MnFe3 (space group P4/mmm), -2% biaxial strain in the (110) plane by MEAM (force field) => energy relative to the unstrained cell 6.081 meV/atom, mean in-plane stress, positive in tension -3.897 GPa
CsBSe3 (space group P21/c), -3% uniaxial strain along [010] by MACE-MPA-0+D3(BJ) (machine-learned potential) => energy relative to the unstrained cell 1.561 meV/atom, uniaxial stress, positive in tension -0.584 GPa
B2NSb (space group P3m1), +2% biaxial strain in the (0001) plane by SevenNet-0 (machine-learned potential) (remark: doubtful: it relaxed to a cell whose proportions differ from the given one's by over 8%) => energy relative to the unstrained cell 7.723 meV/atom, mean in-plane stress, positive in tension 5.204 GPa
alpha-bismuth niobate, +4.5% shear strain between [100] and [010] by r2SCAN => energy relative to the unstrained cell 2.469 meV/atom, shear stress 1.354 GPa
SnSi4 (space group R3m), +2.4% biaxial strain in the (0001) plane by PBEsol => energy relative to the unstrained cell 12.85 meV/atom, mean in-plane stress, positive in tension 3.741 GPa
SnSiO$_4$ (space group Pnc2), +2.25% shear strain between [001] and [010] by rigid-ion Morse (force field) => energy relative to the unstrained cell 1.518 meV/atom, shear stress 2.053 GPa
stannite Cu2ZnGeSe4 (space group I-42m), +2% biaxial strain in the (001) plane by PBEsol => energy relative to the unstrained cell 3.852 meV/atom, mean in-plane stress, positive in tension 1.437 GPa
Sn$_2$GePb (space group Pmm2), +2.4% shear strain between [010] and [001] by PET-OMAD-S (machine-learned potential) => energy relative to the unstrained cell 1.233 meV/atom, shear stress 0.511 GPa
TiW (space group Cmmm), -2% biaxial strain in the (001) plane by PBEsol (remark: doubtful) => energy relative to the unstrained cell 12.95 meV/atom
In$_3$GaAsSb$_3$ (space group Pmm2), +1.6% uniaxial strain along [010], other dimensions held by PET-OMat-S (machine-learned potential) => energy relative to the unstrained cell 1.904 meV/atom, uniaxial stress, positive in tension 1.133 GPa
HfZrS$_4$, sheet, +3% uniaxial strain in its plane, at right angles to a shortest lattice vector, other dimensions held by PET-OMAD-S (machine-learned potential) => energy relative to the unstrained cell 7.415 meV/atom, uniaxial stress, positive in tension 2.060 N/m
TaMo6 (space group Fmmm), +2% uniaxial strain along [010] by EAM (force field) => energy relative to the unstrained cell 5.851 meV/atom, uniaxial stress, positive in tension 5.926 GPa
In$_2$SbAsSeTe$_5$ (space group Pm), +2% biaxial strain in the (001) plane, other dimensions held by PBE+D3(BJ) => energy relative to the unstrained cell 7.176 meV/atom, mean in-plane stress, positive in tension 1.935 GPa
CoCu (space group Pmm2), -1.5% biaxial strain in the (001) plane by PBEsol (remark: doubtful) => energy relative to the unstrained cell 6.022 meV/atom
SnSi$_4$C$_2$Ge$_3$ (space group Cm), -1% uniaxial strain along [001] by SevenNet-l3i5 (machine-learned potential) => energy relative to the unstrained cell 0.684 meV/atom, uniaxial stress, positive in tension -1.238 GPa
HfZr$_3$O$_8$ (space group I-42m), +0.8% biaxial strain in the (110) plane by PET-OMAD-S (machine-learned potential) => energy relative to the unstrained cell 1.266 meV/atom, mean in-plane stress, positive in tension 2.228 GPa